DFT results

At the DFT-r2SCAN level, a (100)-oriented CoCuAl surface [P2₁/m] (slab thickness = 7.7 Å) shows a density of states within about 0.2 eV of the Fermi energy of 0.486 states/eV per atom, a spin polarisation of the electronic states near the Fermi level of -27.57 % and a largest local magnetic moment (spin contribution) of 1.806 Bohr magnetons.
At the HISS level, a (110)-oriented Ti₄AuIn₃ surface [P4/mmm] (slab thickness = 10.4 Å) shows a density of states within about 0.2 eV of the Fermi energy of 0.622 states/eV per atom.
At the DFT-PBEsol level, the (10-10) surface of Ir7Rh2 [P-31m] (8.1 Å film) (remark: doubtful) shows a density of states within about 0.2 eV of the Fermi energy of 1.223 states/eV per atom.
According to DFT-PBEsol, Co₃PtNi₂ [C2/m] has a density of states within about 0.2 eV of the Fermi energy of 1.093 states/eV per atom, a spin polarisation of the electronic states near the Fermi level of -70.26 %, a shear modulus (VRH average) of 115.6 GPa, a VRH Young's modulus of 299.2 GPa, a largest local magnetic moment (spin contribution) of 1.791 Bohr magnetons and a νH of 0.294.